Calculated properties

According to r²SCAN, AuAsO3 (C2/m, No. 12) has a volume-normalised absorption cross-section of a small spherical particle in water over 400–700 nm of 0.85 μm²/μm³ and a volume-normalised absorption cross-section of a small spherical particle in water over 700–1350 nm of 0.87 μm²/μm³.
According to r²SCAN, V2Ru2Ge (R-3m, No. 166) has a volume-normalised absorption cross-section of a small spherical particle in water over 400–700 nm of 6.4 μm²/μm³ and a volume-normalised absorption cross-section of a small spherical particle in water over 700–1350 nm of 3.6 μm²/μm³.
At the r²SCAN level, Pd2P (Pnma) shows a volume-normalised absorption cross-section of a small spherical particle in water over 400–700 nm of 19 μm²/μm³ and a volume-normalised absorption cross-section of a small spherical particle in water over 700–1350 nm of 5.5 μm²/μm³.
At the r²SCAN level, Ba2Ag2Au3 (Cmcm, No. 63) shows a volume-normalised absorption cross-section of a small spherical particle in water over 400–700 nm of 30 μm²/μm³ and a volume-normalised absorption cross-section of a small spherical particle in water over 700–1350 nm of 6.5 μm²/μm³.
According to r²SCAN, La2Cu3InGe4 (P-4m2, No. 115) has a volume-normalised absorption cross-section of a small spherical particle in water over 400–700 nm of 13 μm²/μm³ and a volume-normalised absorption cross-section of a small spherical particle in water over 700–1350 nm of 4.9 μm²/μm³.
According to r²SCAN, VRh6Ir2 (C2/m, No. 12) has a volume-normalised absorption cross-section of a small spherical particle in water over 400–700 nm of 6.6 μm²/μm³ and a volume-normalised absorption cross-section of a small spherical particle in water over 700–1350 nm of 1.8 μm²/μm³.
According to r²SCAN, Pd2InSi (Pmmn, No. 59) has a volume-normalised absorption cross-section of a small spherical particle in water over 400–700 nm of 16 μm²/μm³ and a volume-normalised absorption cross-section of a small spherical particle in water over 700–1350 nm of 6.2 μm²/μm³.
According to r²SCAN, YAuZn11 (C2/m) has a volume-normalised absorption cross-section of a small spherical particle in water over 400–700 nm of 11 μm²/μm³ and a volume-normalised absorption cross-section of a small spherical particle in water over 700–1350 nm of 3.6 μm²/μm³.